Computed values

formula	space group	case	method	remark	volume per atom [Å³/atom]
InZnI3	C2/m	-	r2SCAN+rVV10	-	38.2
CrPt	Pmma	-	TM	not the ground state; doubtful	13.1
MnTiW	I4mm	+1% biaxial strain in the (110) plane	GGA-PBEsol	-	13.9
C₈H₈BrNTe₂	P2₁	-	rVV10	-	13.0